We ran DFT-r2SCAN on a neutral Ge vacancy (site 6 of 8) in TaMo2RuGe8 in Pm (24-atom cell) and found that its mean outward shift of the defect site's first shell of neighbours is -0.040 Å and its largest shift of a host atom is 0.265 Å.

We ran DFT-r2SCAN on the Va(Se)^× defect in monoclinic Sn4S3SeTe4 in Cm (48-atom cell) and found that its mean outward shift of the defect site's first shell of neighbours is 0.295 Å and its largest shift of a host atom is 0.577 Å.

We ran DFT-r2SCAN on the Va(Ga)^× defect (site 1 of 5) in tetragonal calcium gallium germanide (Ca2Ga7Ge) in P-4m2 (30-atom cell) and found that its mean outward shift of the defect site's first shell of neighbours is -0.128 Å and its largest shift of a host atom is 0.131 Å.

When the Va(Ca)^× defect (next to 9 Ca and 3 La) in rhombohedral Ca-La compound Ca3La2 in R-3m (35-atom cell) is calculated with DFT-r2SCAN, the mean outward shift of the defect site's first shell of neighbours is -0.015 Å and the largest shift of a host atom is 0.057 Å.

When the Va(P)^× defect in filled skutterudite TbRu4P12 (34-atom cell) is calculated with DFT-PBEsol, the mean outward shift of the defect site's first shell of neighbours is 0.062 Å and the largest shift of a host atom is 0.275 Å.

We ran DFT-r2SCAN on the Va(Co)^× defect (site 2 of 2) in tetragonal Ir-Rh-Co compound IrRhCo2 in I-4m2 (36-atom cell) and found that its mean outward shift of the defect site's first shell of neighbours is -0.018 Å and its largest shift of a host atom is 0.056 Å.

When the Va(Ag)^× defect (site 5 of 7) in trigonal Au-Ag-In compound Au3Ag7In2 in P3m1 (48-atom cell) is calculated with DFT-r2SCAN, the mean outward shift of the defect site's first shell of neighbours is -0.034 Å and the largest shift of a host atom is 0.077 Å.

We ran DFT-r2SCAN on the Va(Ag)^× defect (next to 8 Ag and 4 Al) in monoclinic Ag-Al compound Ag3Al in C2/c (32-atom cell) and found that its mean outward shift of the defect site's first shell of neighbours is -0.050 Å and its largest shift of a host atom is 0.117 Å.

When a neutral Ti-on-Mo antisite (site 3 of 3) in TiMo3S6Se2 in Pm (24-atom cell) is calculated with r2SCAN+D3(BJ), the mean outward shift of the defect site's first shell of neighbours is -0.004 Å and the largest shift of a host atom is 0.028 Å.

We ran DFT-r2SCAN on a neutral Na vacancy in Na2ThAs2 in P-3m1 (45-atom cell) and found that its mean outward shift of the defect site's first shell of neighbours is -0.084 Å and its largest shift of a host atom is 0.302 Å.

We ran DFT-r2SCAN on the Va(Co)^× defect (site 3 of 3) in tetragonal Fe-Co compound Fe13Co3 in P4/mmm (32-atom cell) and found that its mean outward shift of the defect site's first shell of neighbours is -0.086 Å and its largest shift of a host atom is 0.087 Å.

We ran DFT-r2SCAN on the Va(Mn)^× defect (site 1 of 3) in rhombohedral vanadium manganese cobalt silicide (V2Mn3CoSi2) in R3m (32-atom cell) and found that its mean outward shift of the defect site's first shell of neighbours is -0.071 Å and its largest shift of a host atom is 0.099 Å.

We ran DFT-r2SCAN on the Va(N)^× defect (site 8 of 8) in monoclinic scandium indium gallium nitride (Sc2In3Ga3N8) in Cm (32-atom cell) and found that its mean outward shift of the defect site's first shell of neighbours is -0.056 Å and its largest shift of a host atom is 0.232 Å.

When the Va(Ni)^× defect in cubic Mn-Ni-Zn compound MnNi2Zn in Fm-3m (32-atom cell) is calculated with DFT-r2SCAN, the mean outward shift of the defect site's first shell of neighbours is -0.082 Å and the largest shift of a host atom is 0.101 Å.

We ran DFT-r2SCAN on the Va(Se)^× defect in orthorhombic rubidium cobalt selenide (Rb2CoSe2) in Ibam (30-atom cell) (remark: not the ground state) and found that its mean outward shift of the defect site's first shell of neighbours is 0.505 Å and its largest shift of a host atom is 0.523 Å.

When the Va(O)^× defect (next to 3 Hf and 3 Zr) in rhombohedral hafnium zirconium oxide (Hf3Zr9O4) in R32 (32-atom cell) is calculated with DFT-r2SCAN, the mean outward shift of the defect site's first shell of neighbours is 0.009 Å and the largest shift of a host atom is 0.035 Å.